First-principles data

According to r²SCAN+rVV10, v_Zn[0] in NbPd5Zn intermetallic in P4/mmm, #123 (vs. pure elements, 28 atoms/cell) has an energy of formation of 2.62 eV. According to rVV10, Se_C in AgNCO in P2_1/m, #11 (1 out of 8) has a substitution energy of 2.71 eV.